DFT results

InSnCu2 (No. 164), P-3m1 configuration, 75% heteroatomic pairs by r²SCAN → formation energy per atom 0.00 eV per atom
Y2RePt3Si4 (P-4m2) by GGA-PBEsol → formation energy per atom -1.03 eV per atom